First-principles data

Crystal; Space group; System; measured; Method; Remark; Result
BaCaCu2P2; P-3m1, trigonal; -; -; DFT (PBEsol); -; bulk modulus 74 GPa
Ga3In2N4Sb; Cm, monoclinic; -; -; HSE03; -; volume 15.5 Å³ per atom
Al4Te4BrClI2; P1, triclinic; -; -; r²SCAN+D3(BJ); without LO-TO splitting; top optical phonon 517 cm⁻¹
NaCeS2; R-3m; -; -; DFT (PBEsol); -; lowest optical phonon at the zone centre (negative if imaginary) 119.6 cm⁻¹
MgYAlPb2; P3m1, trigonal; -; -; DFT (PBEsol); without LO-TO splitting; top optical phonon 228 cm⁻¹
anatase HfO2; I41/amd; -1% uniaxial strain along [001]; "unstrained HfO2 (monoclinic, P21/c): thermal conductivity 1.14 W/(m K); unstrained HfO2 (phase not stated): thermal conductivity 1.7 W/(m K) (typical insulator ceramic)"; DFT (r2SCAN); -; "lowest optical phonon at the zone centre (negative if imaginary) 120.2 cm⁻¹; mean lattice thermal conductivity at 300 K 19.62 W/(m K); lattice thermal conductivity across the c axis at 300 K 23.98 W/(m K); lattice thermal conductivity along the c axis at 300 K 10.90 W/(m K); mean lattice thermal conductivity at 300 K with a single isotope of each element 19.71 W/(m K)"
ScIn2AlO6; C2/m, monoclinic; -; -; r²SCAN+D3(BJ)-ATM; -; volume 11.0 Å³ per atom
YScAl2N4; P2/m, monoclinic; +1.2% biaxial strain in the (001) plane; -; DFT (PBEsol); -; volume 10.7 Å³ per atom
CaMgZnAl; F-43m, cubic; at 1.5 GPa; -; DFT (r2SCAN); -; "lattice constant a 6.891 Å; density 3.182 g/cm³; mean distance to the nearest neighbour 2.984 Å; shortest distance from Zn to its first shell of neighbours 2.984 Å; longest distance from Zn to its first shell of neighbours 2.984 Å; change in volume -3.013 %"
ScAgSe2; P-42_1m, tetragonal; -; -; DFT (r2SCAN); -; "hole mass (harmonic mean over directions) 0.485 m_e; shear modulus (Hill average) 29.93 GPa; Young's modulus (Hill average) 77.90 GPa; elastic constant C11 98.11 GPa; elastic constant C12 44.71 GPa"
PbO2; I4/m, tetragonal; -3% uniaxial strain along [110]; -; DSH+SOC; -; calculated smallest direct gap 2.462 eV
Ag3CeBi2; P-3m1, trigonal; -; -; PET-OMat-S (machine-learned potential); -; "elastic constant C11 103.5 GPa; elastic constant C12 58.33 GPa; elastic constant C13 43.91 GPa; elastic constant C33 58.35 GPa; elastic constant C44 2.69 GPa"
Ba3TiS4O; R3m, rhombohedral; -; -; DFT (PBEsol); -; static permittivity 13.0
VMoSi2C4; P3m1; -; -; PET-OMat-S (machine-learned potential); -; lowest optical phonon at the zone centre (negative if imaginary) 101.1 cm⁻¹
BaCu2P2; P4/nmm, tetragonal; -; -; hybrid DFT (HSE06); -; "elastic constant C33 115.5 GPa; elastic constant C44 68.54 GPa; Poisson's ratio (Hill average) 0.258; longitudinal speed of sound in a polycrystal 4.839 km/s; transverse speed of sound in a polycrystal 2.763 km/s; elastic Debye temperature 347.3 K"
YSc2In3Se6; C2/m, monoclinic; -; -; hybrid DFT (HSE06); -; calculated band gap 0.80 eV